First-principles data

| formula | symmetry | method | remark | top zone-centre optical mode [1/cm] |
|---|---|---|---|---|
| Sn2TiSc3N2 | P3m1, trigonal | MACE-MPA-0 (machine-learned potential) | without LO-TO splitting | 440 |